Formula, Space group, Case, Functional, Result
Co2In3, #164, "neutral cobalt-site vacancy (V(Co)), 30 atoms per supercell", DFT-PBEsol, D(E) averaged from about 0.4 eV below to about 0.4 eV above E_F 0.955 states/eV per atom; spin polarization around the Fermi energy -13.20 %; highest spin moment of any atom 0.359 Bohr magnetons
NbTi5C6, #12, "(010) surface, d_slab = 4.6 Å", r2SCAN+SOC, workfunction 4.0 eV